First-principles data

## a free-standing (101) film of 6 cation layers cut from tetragonal (P42/nmc) ZrO2, indexed on a 3.6 × 3.6 × 5.2 Å cell, bare, doped with 1 Hf for Zr per 45 Å² cell, dopants in the outermost cation layer
one-shot HSE06 on r²SCAN+rVV10 orbitals and geometries results
remark: not checked against measurements
solution energy (taking up monoclinic HfO2 and giving off monoclinic ZrO2): 0.142 eV per Hf